Computed values

r2SCAN+rVV10 run on Cs2CaCl4 (space group I4/mmm, tetragonal) finished: mass per unit volume = 3.05 g/cm^3, decomposition energy ΔEd (compound minus competing phases) = 7 meV per atom, cohesive energy Ec = 3.87 eV/atom